formula, symmetry, system, measured, method, remark, result
monoclinic Hf₂Nb₃TiC₆, C2/m, "(100) surface, 14.3 Å thin film", -, vdW-DF-C09, doubtful, density of states N(E) averaged over approximately EF ± 0.2 eV 0.370 states/eV per atom
cubic Sc₆ZrS₈, Fm-3m, "Zr(Sc)⁰ defect, calculated in a cell of 30 atoms", -, r²SCAN+SOC, -, density of states N(E) averaged over approximately EF ± 0.4 eV 0.487 states/eV per atom
monoclinic ordered Sn₀.₂Ge₀.₈, C2/m, "Sb(Sn) defect, 1 out of 6", -, rSCAN, -, density of states N(E) averaged over approximately EF ± 0.4 eV 0.201 states/eV per atom
tetragonal Sr₂Pt₃PdAl₄, P-4m2, "V(Sr)⁰ defect, 30-atom simulation cell, with respect to the elemental phases", -, hybrid DFT (HSE06), doubtful: it includes the strain energy of another functional's geometry, E_f 3.11 eV
rhombohedral Rh, R-3m, "(0001) surface, 19.6 Å thin film", -, PET-MAD-S 1.6 (machine-learned potential), -, specific surface energy 2.21 J/m²
tetragonal La₂Pd₃InSn₄, P-4m2, "V(Sn)⁰ defect (site 2 of 3), calculated in a cell of 30 atoms", -, HSE12s, -, density of states N(E) averaged over approximately EF ± 0.4 eV 0.379 states/eV per atom
cubic Ag₃AsO₄, P-43n, -, formation enthalpy = -634.3 kJ/mol (298 K), MACE-MPA-0 (machine-learned potential), -, E_f -0.75 eV atom⁻¹
hexagonal Y₂CN₂O₂, P6₃/mmc, "B(C) defect, 1 out of 6", -, optB88-vdW, doubtful: it includes the strain energy of another functional's geometry, ΔE_sub 0.45 eV
VPt₃, -, "(001)-oriented film, t_film ≈ 9 Å, surface ∥ parent {0001}_hex, Rh replacing the outermost Pt", -, HSEsol, -, density of states N(E) averaged over approximately EF ± 0.2 eV 0.744 states/eV per atom
rhombohedral Ag₂RhCl₆, R-3, "free-standing 2D crystal, layer count 1", -, r²SCAN+D3(BJ), -, density of states N(E) averaged over approximately EF ± 0.2 eV 1.302 states/eV per atom
beta-MoB₂, -, "Mn(Mo) defect, 1 out of 8", -, optB88-vdW, -, density of states N(E) averaged over approximately EF ± 0.4 eV 0.322 states/eV per atom
trigonal Ba₂Pt₄InSn, P-3m1, "V(Pt)⁰ defect (next to 3 In and 3 Pt), 32-atom simulation cell, with respect to the elemental phases", -, DFT-PBEsol, -, E_f 0.69 eV